DFT results

## Pb8S3Se4Te [R3m]
r2SCAN results
remark: without LO-TO splitting
ω_max(Γ): 219 cm^-1